Crystal & Functional & Remark & Result \\
\hline
single Ru atom adsorbed on a pseudomorphic Rh single layer on Ru(0001) & transition-state theory on PBEsol with r2SCAN+rVV10's prefactor & not checked against measurements; the added element's arrangement is assumed & site-to-site jump frequency per path along the easiest direction at 25 °C 6.8e+07 s⁻¹; site-to-site jump frequency per path along the easiest direction at 100 °C 5.4e+08 s⁻¹; site-to-site jump frequency per path along the easiest direction at 250 °C 5.7e+09 s⁻¹; site-to-site jump frequency per path along the easiest direction at 400 °C 2.1e+10 s⁻¹ \\
a single Cu adatom on Cu(110) under 1.5% of biaxial tension & transition-state theory on RPBE with r2SCAN+rVV10's prefactor & not checked against measurements & site-to-site jump frequency per path along the easiest direction at 25 °C 1.2e+08 s⁻¹; site-to-site jump frequency per path along the easiest direction at 100 °C 8.6e+08 s⁻¹; site-to-site jump frequency per path along the easiest direction at 250 °C 8.3e+09 s⁻¹; site-to-site jump frequency per path along the easiest direction at 400 °C 2.9e+10 s⁻¹ \\
In_1 on monolayer MoS2 & transition-state theory on r2SCAN+rVV10 & this method missed its lab check on barriers; the saddle is unconfirmed; may depend on the cell and k-mesh & site-to-site jump frequency per path along the easiest direction at 25 °C 2.7e+10 s⁻¹; site-to-site jump frequency per path along the easiest direction at 100 °C 6.4e+10 s⁻¹ \\
one adsorbed P atom on an Mo(110) substrate & transition-state theory on r2SCAN+rVV10 & this method missed its lab check on barriers & site-to-site jump frequency per path along the easiest direction at 25 °C 0.0094 s⁻¹; site-to-site jump frequency per path along the easiest direction at 100 °C 8.2 s⁻¹; site-to-site jump frequency per path along the easiest direction at 250 °C 18000 s⁻¹; site-to-site jump frequency per path along the easiest direction at 400 °C 1.3e+06 s⁻¹ \\
a single Ru adatom on W(110) with Cr in a quarter of its top layer & transition-state theory on r2SCAN+rVV10 with PBEsol's prefactor & not checked against measurements; the slab's magnetism may be an artefact; the added element's arrangement is assumed & site-to-site jump frequency per path along the easiest direction at 25 °C 0.0084 s⁻¹; site-to-site jump frequency per path along the easiest direction at 100 °C 6.4 s⁻¹; site-to-site jump frequency per path along the easiest direction at 250 °C 12000 s⁻¹; site-to-site jump frequency per path along the easiest direction at 400 °C 820000 s⁻¹ \\
P monomer on bare InP(110) & transition-state theory on PBEsol with r2SCAN+rVV10's prefactor & the same calculation in r2SCAN+rVV10 missed its lab check on barriers & site-to-site jump frequency per path along the easiest direction at 25 °C 6500 s⁻¹; site-to-site jump frequency per path along the easiest direction at 100 °C 440000 s⁻¹; site-to-site jump frequency per path along the easiest direction at 250 °C 5.4e+07 s⁻¹; site-to-site jump frequency per path along the easiest direction at 400 °C 7.8e+08 s⁻¹ \\
single Co adatom on Co(0001) with the in-plane lattice compressed by 1.5% in both directions & transition-state theory on RPBE & not checked against measurements & site-to-site jump frequency per path along the easiest direction at 25 °C 2.3e+10 s⁻¹; site-to-site jump frequency per path along the easiest direction at 100 °C 5.9e+10 s⁻¹ \\
single adsorbed nitrogen atom on bare (0001)-oriented theta-TaN terminated by its tantalum plane & transition-state theory on rev-vdW-DF2 & the same calculation in r2SCAN+rVV10 missed its lab check on barriers; a lower route may have been missed & site-to-site jump frequency per path along the easiest direction at 25 °C 770 s⁻¹; site-to-site jump frequency per path along the easiest direction at 100 °C 82000 s⁻¹; site-to-site jump frequency per path along the easiest direction at 250 °C 1.7e+07 s⁻¹; site-to-site jump frequency per path along the easiest direction at 400 °C 3.3e+08 s⁻¹ \\
Pt monomer on bare GaN(10-10) & transition-state theory on r2SCAN+rVV10 & this method missed its lab check on barriers & site-to-site jump frequency per path along the easiest direction at 25 °C 0.0063 s⁻¹; site-to-site jump frequency per path along the easiest direction at 100 °C 5.6 s⁻¹; site-to-site jump frequency per path along the easiest direction at 250 °C 13000 s⁻¹; site-to-site jump frequency per path along the easiest direction at 400 °C 930000 s⁻¹ \\
a single Cu adatom on Ta(110) with In in a quarter of its top layer & transition-state theory on r2SCAN+rVV10 & not checked against measurements; the added element's arrangement is assumed & site-to-site jump frequency per path along the easiest direction at 25 °C 0.25 s⁻¹; site-to-site jump frequency per path along the easiest direction at 100 °C 99 s⁻¹; site-to-site jump frequency per path along the easiest direction at 250 °C 93000 s⁻¹; site-to-site jump frequency per path along the easiest direction at 400 °C 4.1e+06 s⁻¹ \\
a single Ir adatom on bare α-Al2O3(0001) & transition-state theory on r2SCAN+rVV10 & this method missed its lab check on barriers; assumes that the spin changes freely along the path & site-to-site jump frequency per path along the easiest direction at 25 °C 7.4e+06 s⁻¹; site-to-site jump frequency per path along the easiest direction at 100 °C 1.1e+08 s⁻¹; site-to-site jump frequency per path along the easiest direction at 250 °C 2.3e+09 s⁻¹; site-to-site jump frequency per path along the easiest direction at 400 °C 1.3e+10 s⁻¹ \\
one adsorbed Cl atom on an Ti(0001) substrate & transition-state theory on PBEsol & the same calculation in r2SCAN+rVV10 missed its lab check on barriers; the program warned about an electronic state; only a scale, as the barrier is under 3 kT & site-to-site jump frequency per path along the easiest direction at 250 °C 2.7e+11 s⁻¹; site-to-site jump frequency per path along the easiest direction at 400 °C 4.7e+11 s⁻¹ \\
single Si atom adsorbed on TiN(111) with a complete O overlayer at the bulk-continuation N sites & transition-state theory on rev-vdW-DF2 with r2SCAN+rVV10's prefactor & the same calculation in r2SCAN+rVV10 missed its lab check on barriers; an idealized termination & site-to-site jump frequency per path along the easiest direction at 25 °C 1.1e+09 s⁻¹; site-to-site jump frequency per path along the easiest direction at 100 °C 6.3e+09 s⁻¹; site-to-site jump frequency per path along the easiest direction at 250 °C 4.5e+10 s⁻¹; site-to-site jump frequency per path along the easiest direction at 400 °C 1.3e+11 s⁻¹ \\
Ru monomer on bare TaC(100) & transition-state theory on RPBE with r2SCAN+rVV10's prefactor & the same calculation in r2SCAN+rVV10 missed its lab check on barriers & site-to-site jump frequency per path along the easiest direction at 25 °C 2.9e+07 s⁻¹; site-to-site jump frequency per path along the easiest direction at 100 °C 2e+08 s⁻¹; site-to-site jump frequency per path along the easiest direction at 250 °C 1.9e+09 s⁻¹; site-to-site jump frequency per path along the easiest direction at 400 °C 6.3e+09 s⁻¹ \\
single Ir adatom on Ir(111) with the in-plane lattice compressed by 3% in both directions & transition-state theory on PBEsol with r2SCAN+rVV10's prefactor & not checked against measurements & site-to-site jump frequency per path along the easiest direction at 25 °C 3.3e+06 s⁻¹; site-to-site jump frequency per path along the easiest direction at 100 °C 4.8e+07 s⁻¹; site-to-site jump frequency per path along the easiest direction at 250 °C 1e+09 s⁻¹; site-to-site jump frequency per path along the easiest direction at 400 °C 5.5e+09 s⁻¹ \\
Ru monomer on bare GaAs(110) & transition-state theory on PBEsol with r2SCAN+rVV10's prefactor & the same calculation in r2SCAN+rVV10 missed its lab check on barriers; it lies within the top layers, so is no ordinary adatom; functionals disagree on its spin & site-to-site jump frequency per path along the easiest direction at 25 °C 4.4e-11 s⁻¹; site-to-site jump frequency per path along the easiest direction at 100 °C 1.6e-06 s⁻¹; site-to-site jump frequency per path along the easiest direction at 250 °C 0.26 s⁻¹; site-to-site jump frequency per path along the easiest direction at 400 °C 200 s⁻¹ \\
one adsorbed Ru atom on an Re(0001) substrate & transition-state theory on r2SCAN+rVV10 & this method missed its lab check on barriers & site-to-site jump frequency per path along the easiest direction at 25 °C 10000 s⁻¹; site-to-site jump frequency per path along the easiest direction at 100 °C 560000 s⁻¹; site-to-site jump frequency per path along the easiest direction at 250 °C 5.3e+07 s⁻¹; site-to-site jump frequency per path along the easiest direction at 400 °C 6.6e+08 s⁻¹ \\
single Si adatom on bare CoSi2(111), ending in a Si-Co-Si trilayer & transition-state theory on r2SCAN+rVV10 & this method missed its lab check on barriers & site-to-site jump frequency per path along the easiest direction at 25 °C 0.044 s⁻¹; site-to-site jump frequency per path along the easiest direction at 100 °C 32 s⁻¹; site-to-site jump frequency per path along the easiest direction at 250 °C 59000 s⁻¹; site-to-site jump frequency per path along the easiest direction at 400 °C 3.8e+06 s⁻¹ \\
a single Au adatom on Si(100)-(2×1), with one Cl on each dimer atom & transition-state theory on HSE06//r2SCAN+rVV10 with r2SCAN+rVV10's prefactor & the same calculation in r2SCAN+rVV10 missed its lab check on barriers; it lies within the top layers, so is no ordinary adatom; only a scale, as the barrier is under 3 kT & site-to-site jump frequency per path along the easiest direction at 100 °C 5.6e+10 s⁻¹; site-to-site jump frequency per path along the easiest direction at 250 °C 1.2e+11 s⁻¹; site-to-site jump frequency per path along the easiest direction at 400 °C 1.7e+11 s⁻¹ \\
one W atom adsorbed on bare NiSi(010) (Pnma, b < a and b < c) & transition-state theory on rev-vdW-DF2 with r2SCAN+rVV10's prefactor & the same calculation in r2SCAN+rVV10 missed its lab check on barriers; the thin slab distorts; the surface is metastable, as it has a lower form & site-to-site jump frequency per path along the easiest direction at 25 °C 4.9e-30 s⁻¹; site-to-site jump frequency per path along the easiest direction at 100 °C 1.4e-21 s⁻¹; site-to-site jump frequency per path along the easiest direction at 250 °C 6.3e-12 s⁻¹; site-to-site jump frequency per path along the easiest direction at 400 °C 1.4e-06 s⁻¹ \\
one adsorbed C atom on an Ag(111) substrate & transition-state theory on r2SCAN+rVV10 & this method missed its lab check on barriers & site-to-site jump frequency per path along the easiest direction at 25 °C 1.6e+10 s⁻¹; site-to-site jump frequency per path along the easiest direction at 100 °C 5.8e+10 s⁻¹; site-to-site jump frequency per path along the easiest direction at 250 °C 2.5e+11 s⁻¹ \\
one adsorbed Mo atom on an Pd(111) substrate & transition-state theory on r2SCAN+rVV10 with PBEsol's prefactor & this method missed its lab check on barriers; functionals disagree on its spin; the slab's magnetism may be an artefact & site-to-site jump frequency per path along the easiest direction at 25 °C 2e+11 s⁻¹ \\
single H atom adsorbed on the pristine β-Si3N4(0001) surface & transition-state theory on HSE06//r2SCAN+rVV10 with r2SCAN+rVV10's prefactor & the same calculation in r2SCAN+rVV10 missed its lab check on barriers; the surface is metastable, as it has a lower form & site-to-site jump frequency per path along the easiest direction at 25 °C 2.4e-25 s⁻¹; site-to-site jump frequency per path along the easiest direction at 100 °C 9.6e-18 s⁻¹; site-to-site jump frequency per path along the easiest direction at 250 °C 4.6e-09 s⁻¹; site-to-site jump frequency per path along the easiest direction at 400 °C 0.00031 s⁻¹ \\
a single Pt adatom on bare β-Mo2N(001) & transition-state theory on RPBE with rev-vdW-DF2's prefactor & the same calculation in r2SCAN+rVV10 missed its lab check on barriers & site-to-site jump frequency per path along the easiest direction at 25 °C 4.1e-15 s⁻¹; site-to-site jump frequency per path along the easiest direction at 100 °C 1e-09 s⁻¹; site-to-site jump frequency per path along the easiest direction at 250 °C 0.0015 s⁻¹; site-to-site jump frequency per path along the easiest direction at 400 °C 3.9 s⁻¹ \\
Mo_1 on monolayer WSe2 & transition-state theory on HSE06//r2SCAN+rVV10 with r2SCAN+rVV10's prefactor & the same calculation in r2SCAN+rVV10 missed its lab check on barriers; only a scale, as the barrier is under 3 kT & site-to-site jump frequency per path along the easiest direction at 25 °C 4.9e+11 s⁻¹; site-to-site jump frequency per path along the easiest direction at 100 °C 6.1e+11 s⁻¹; site-to-site jump frequency per path along the easiest direction at 250 °C 7.8e+11 s⁻¹; site-to-site jump frequency per path along the easiest direction at 400 °C 9e+11 s⁻¹ \\
a single Cu adatom on bare NiAl(110) & transition-state theory on RPBE with r2SCAN+rVV10's prefactor & the same calculation in r2SCAN+rVV10 missed its lab check on barriers & site-to-site jump frequency per path along the easiest direction at 25 °C 9.4e+06 s⁻¹; site-to-site jump frequency per path along the easiest direction at 100 °C 1.2e+08 s⁻¹; site-to-site jump frequency per path along the easiest direction at 250 °C 2e+09 s⁻¹; site-to-site jump frequency per path along the easiest direction at 400 °C 9.9e+09 s⁻¹ \\
a single Mg adatom on bare MgO(100) & transition-state theory on r2SCAN+rVV10 & this method missed its lab check on barriers & site-to-site jump frequency per path along the easiest direction at 25 °C 1.9e+08 s⁻¹; site-to-site jump frequency per path along the easiest direction at 100 °C 2e+09 s⁻¹; site-to-site jump frequency per path along the easiest direction at 250 °C 3e+10 s⁻¹; site-to-site jump frequency per path along the easiest direction at 400 °C 1.3e+11 s⁻¹ \\
a single Co adatom on bare α-quartz SiO2(0001), closed by siloxane bridges & transition-state theory on r2SCAN+rVV10 & this method missed its lab check on barriers; a lower route may have been missed & site-to-site jump frequency per path along the easiest direction at 25 °C 1.7e+10 s⁻¹; site-to-site jump frequency per path along the easiest direction at 100 °C 4.9e+10 s⁻¹ \\
a single Cu adatom on bare RuAl(110) & transition-state theory on RPBE with rev-vdW-DF2's prefactor & the same calculation in r2SCAN+rVV10 missed its lab check on barriers & site-to-site jump frequency per path along the easiest direction at 25 °C 3.1e+06 s⁻¹; site-to-site jump frequency per path along the easiest direction at 100 °C 3.8e+07 s⁻¹; site-to-site jump frequency per path along the easiest direction at 250 °C 6.7e+08 s⁻¹; site-to-site jump frequency per path along the easiest direction at 400 °C 3.3e+09 s⁻¹ \\
one adsorbed Zr atom on an Ni(111) substrate & transition-state theory on r2SCAN+rVV10 with RPBE's prefactor & this method missed its lab check on barriers & site-to-site jump frequency per path along the easiest direction at 25 °C 2.1e+10 s⁻¹; site-to-site jump frequency per path along the easiest direction at 100 °C 5.4e+10 s⁻¹ \\